* MoW2Se6 (space group P-6m2), +1.5% biaxial strain parallel to (0001): GW (G₀W₀@HSE06) theoretical lowest direct bandgap 1.935 eV
* WMo3Se8 (space group P-6m2), -3% biaxial strain in the (0001) plane, other dimensions held: GFN1-xTB (tight binding) (remark: doubtful: it relaxed to a cell whose proportions differ from the given one's by over 8%) CBM effective mass 0.76 m0